A Cl atom (in Cl4Mo; bonded to Mo, and to Rh of the surface; one of 2 alike) of the adsorbed product of the step MoCl5 → MoCl4* + Cl* on bare (111)-oriented rhodium surface (surface coverage 1.01 nm⁻²) was studied in PBEsol ΔSCF on r2SCAN+rVV10 geometries (remark: not checked against measurements; the product may have lower forms), where its Cl 2p3/2 core-level shift (CLS) from Cl bound to H in gas-phase HCl after conversion to the vacuum scale by adding the adsorbate-free surface's work function equals -3.62 eV. a fluorinated rutile SnO₂ (110) facet (initially 4.7 bridging and 4.7 terminal F/nm²) at a surface uptake of 3.1 HF/nm² (surface area of 1.29 nm² per cell) was studied in r2SCAN+rVV10 (remark: a rebuilt layer, which a real surface needn't reach; sensitive to the slab's thickness), where its N_broken (back bonds, per cell) equals 5. An In atom (bonded to 6 O; 2.54 Å from the defect) at interstitial H (charge +1; as a hydroxyl; nearest metals In at 2.5 Å, In at 2.8 Å, In at 2.9 Å, In at 3.1 Å and In at 3.1 Å) in amorphous mixed oxide of indium, gallium and zinc in the atomic proportions 3:1:1 was studied in r2SCAN meta-GGA (remark: such values missed their lab check, which had only other elements; a learned potential made the glass), where its ¹¹⁵In NQCC (C_Q) equals 197 MHz and its η_Q equals 0.76. C₂H₆* → C₂H₅* + H* on Ru(101̄1) was studied in rev-vdW-DF2 (remark: this method missed its lab check), where its transition-state energy relative to the adsorbed reactant equals 0.50 eV and its apparent activation energy relative to the gas-phase reactant equals 0.15 eV. Within B2GP-PLYP-D3(BJ)//ωB97X-D3(BJ), the gas-phase ion-pair formation e⁻ + TaCl2Br2 → TaClBr2⁺ + Cl⁻ + e⁻ (remark: not checked against measurements) is found to have a thermodynamic energy threshold E_thr at 0 K of 8.24 eV. An O atom (bonded to 1 H at 0.97 Å, 1 Ti at 2.05 Å and 1 Hf at 2.06 Å; bonded to the added H; 2.0 Å into the monoclinic HfO2(010) from the electrode's outer plane) at interstitial H (2.2 Å into the monoclinic HfO2(010) from the electrode's outer plane) in a stack of TiN(001)/m-HfO₂(010)/TiN(001) stack with 3.7 extra O atoms per nm² was studied in r2SCAN ΔSCF (remark: atoms' shifts narrowly missed their lab check; one small model of the interface; the oxide's binding energies are probably too high), where its binding energy of the oxygen 1s core level from the Fermi energy, calibrated using one experimental line equals 531.93 eV. An O atom (bonded to 2 Ga and 1 Zn at 1.86 to 2.04 Å) in amorphous InGaZnO₄ with a low mass density of 5.24 g cm⁻³ (sample 4, generated by quenching, no defect introduced) was studied in r2SCAN with semicore states (remark: such values missed their lab check; a learned potential made the glass), where its ¹⁷O quadrupole coupling C_Q (eQV_zz/h) equals 6.24 MHz. Within CCSD(T)//ωB97X-D3(BJ), the gas-phase ion-pair formation e⁻ + Ga(OMe)3 → Ga(OMe)2⁻ + OCH3⁺ (rearranged) + e⁻ (remark: not checked against measurements) is found to have a thermodynamic energy threshold E_thr at 0 K of 8.79 eV. Within RPBE-D3//r2SCAN+rVV10, GaCl₃ adsorbed on hydroxylated bixbyite In₂O₃(111) with 3.4 × 10¹⁴ bridging OH per cm² (non-dissociative adsorption, θ = 0.56 nm⁻²) (remark: not checked against measurements; counts from the monomer, though the vapour can be largely dimers) is found to have a binding energy to the surface (negative if bound) of -2.14 eV. Within harmonic transition-state theory on rev-vdW-DF2, the bimolecular surface reaction of IrCl₃ and BH₂ adsorbates to IrCl₂ and BH₂Cl adsorbates on the (111) face of iridium (remark: this method missed its lab check on barriers; a bond is so stretched that an adsorbate may be little more than its pieces; only an estimate, as no saddle converged; further bonds break past the saddle) is found to have a 300 °C reverse rate constant per site at unit coverages, log10(k/s⁻¹) of 6.8. An O atom (bonded to 1 B at 1.37 Å and 1 Si at 1.65 Å with an angle of 131°; bonded to the added B; 2.0 Å into the amorphous SiO2 from the interface) at a Si dangling bond (backed by three O) with B in place of the Si (charge 0; 3.3 Å into the amorphous SiO2 from the interface) in a stack of Si(001)–SiO₂ interface was studied in HSE06 ΔSCF (remark: atoms' shifts narrowly missed their lab check; one small model of the interface), where its ΔBE(O 1s) vs. the interior mean of defect-free amorphous SiO₂ equals -0.31 eV. Within LAK on r2SCAN geometries, an O atom (bonded to 1 In and 3 Zn; 2.53 Å from the defect) at interstitial H (charge -1; as H on metal; nearest metals Zn at 1.6 Å, Zn at 1.8 Å, In at 2.2 Å, Zn at 2.6 Å and Zn at 3.4 Å) in amorphous indium-zinc oxide (1:3 In:Zn) (remark: such values missed their lab check; a learned potential made the glass; usually not the lowest form at this charge; includes a lasting rearrangement of the glass) is found to have a ¹⁷O quadrupole coupling C_Q (eQV_zz/h) of 1.23 MHz. gaseous IrOCl⁺ (doublet, cation of: chlorooxoiridium) was studied in ωB97X-D3(BJ), where its Hirshfeld charge q(Ir) equals 0.80 e, its Hirshfeld charge q(O) equals 0.02 e, its Hirshfeld charge q(Cl) equals 0.18 e, its Hirshfeld ρ_s(Ir) equals 0.81, its Hirshfeld ρ_s(O) equals 0.24 and its Hirshfeld ρ_s(Cl) equals -0.05. Interstitial silicon in tetragonal Ta₂Si (I4/mcm, tetragonal) was studied in RPBE (remark: the same calculation in r2SCAN missed its lab check on diffusion in compounds), where its activation energy for migration along [001] equals 0.93 eV and its activation enthalpy for diffusion parallel to c, ΔH_f + ΔH_m, at stoichiometry and 300 °C equals 5.90 eV. the formation of [In(C₄H₃O₄)(OH)(H₂O)₄]⁺ and H₂O from [In(H₂O)₆]³⁺ and C₄H₂O₄²⁻ in aqueous solution (ligand, in any protonation state: maleate) was studied in ωB97M-V/SMD//B3LYP-D4 with 12 explicit outer waters plus a DLPNO-CCSD(T) correction found without them (remark: the same calculation in ωB97M-V/SMD missed its lab check; the method's mean absolute error on like measurements is 2.3 log units), where its base-10 logarithm of the binding constant K at 25 °C equals 7.1. an unsupported 7-cation-layer (001) slab cleaved from ferroelectric o-HfO₂ (Pca21) (polar axis ∥ c, adsorbate-free, P+ and P− faces refer to the as-cut slab) was studied in r2SCAN+rVV10 (remark: not checked against measurements; the film left that phase as it relaxed, and what it became depends on the search), where its avg. O bond length (O CN = 2, positive polar face) equals 2.03 Å, its mean Bader charge of 2-coordinate oxygen at the positively polarised face equals -1.28 e, its avg. O bond length (O CN = 3, positive polar face) equals 2.04 Å, its mean Bader charge of 3-coordinate oxygen at the positively polarised face equals -1.27 e, its avg. O bond length (O CN = 4, positive polar face) equals 2.23 Å and its mean Bader charge of 4-coordinate oxygen at the positively polarised face equals -1.36 e.